| formula | system | theory | remark | result |
|---|---|---|---|---|
| substitutional N at the Ni site 0.7 Å below the Si-terminated NiSi<sub>2</sub>(111) surface | off-site relaxation of N | BEEF-vdW on rescaled rev-vdW-DF2 geometries | the same calculation in rev-vdW-DF2 missed its lab check on pure metals | substitution energy (N taken from gaseous NH3 minus 3/2 H2, Ni returned to ferromagnetic solid Ni) 2.60 eV |
| Ni in place of one Si atom 3.0 Å below the Co/Si-terminated CoSi(100) surface | - | RPBE on rescaled rev-vdW-DF2 geometries | the same calculation in rev-vdW-DF2 missed its lab check on pure metals; the clean slab may be magnetic | substitution energy (Ni taken from ferromagnetic solid Ni, Si returned to solid Si) 1.54 eV |
| As in place of one Nb atom 4.1 Å below the Si-terminated NbSi2(10-12) surface | - | rev-vdW-DF2 | this method missed its lab check on pure metals; metastable, as a structure with a displaced host atom lies lower | substitution energy (As taken from gaseous AsH3 minus 3/2 H2, Nb returned to solid Nb) 3.30 eV |
| single Ta dopant replacing a host atom 2.5 Å under the Cu(110) surface | - | r2SCAN+rVV10 on rescaled rev-vdW-DF2 geometries | the same calculation in rev-vdW-DF2 missed its lab check on pure metals | substitution energy (Ta taken from solid Ta, Cu returned to solid Cu) 1.11 eV; segregation energy (from the like site 3.7 Å deep, negative if this site is favored) -0.23 eV |
| Y on Ta's site in amorphous Ta36Si14N50 | mean over sites | r2SCAN | not checked against measurements; a learned potential made the glass; only 1 site gave a value | substitution energy (against bulk Y and bulk Ta) -0.55 eV |
| W substituting for one Al atom at a depth of 4.1 Å in Al/Co-terminated CoAl(110) | - | RPBE on rescaled rev-vdW-DF2 geometries | the same calculation in rev-vdW-DF2 missed its lab check on pure metals | substitution energy (W taken from solid W, Al returned to solid Al) 1.47 eV |
| substitutional Ta at the Mo site 2.4 Å below the Si-terminated Mo<sub>3</sub>Si(110) surface | - | BEEF-vdW on rescaled rev-vdW-DF2 geometries | the same calculation in rev-vdW-DF2 missed its lab check on pure metals | substitution energy (Ta taken from solid Ta, Mo returned to solid Mo) -0.08 eV; segregation energy (from the like site 4.1 Å deep, negative if this site is favored) 0.07 eV |
| fluorine incorporated at one Si lattice site 4.5 Å beneath the IrSi(011) surface (Si-terminated) | b < a < c setting | RPBE on rescaled rev-vdW-DF2 geometries | the same calculation in rev-vdW-DF2 missed its lab check on pure metals | substitution energy (F taken from gaseous HF minus ½ H2, Si returned to solid Si) 4.66 eV |
| ruthenium incorporated at one Al lattice site 5.3 Å beneath the Al<sub>3</sub>Ta(110) surface (Al-terminated) | - | rev-vdW-DF2 | this method missed its lab check on pure metals | substitution energy (Ru taken from solid Ru, Al returned to solid Al) 0.74 eV |
| single In dopant replacing a host atom 4.6 Å under the W(100) surface | - | BEEF-vdW on rescaled rev-vdW-DF2 geometries | the same calculation in rev-vdW-DF2 missed its lab check on pure metals | substitution energy (In taken from gaseous InH3 minus 3/2 H2, W returned to solid W) 0.38 eV |
| single Sb dopant replacing a host atom 4.6 Å under the Pt(111) surface | - | rev-vdW-DF2 | this method missed its lab check on pure metals | substitution energy (Sb taken from gaseous SbH3 minus 3/2 H2, Pt returned to solid Pt) -2.08 eV |
| zinc in place of an titanium atom in amorphous Ti<sub>42</sub>C<sub>17</sub>N<sub>41</sub> | averaged over the different sites | RPBE on r2SCAN geometries | not checked against measurements; a learned potential made the glass | substitution energy (against bulk Zn and bulk Ti) 3.49 eV |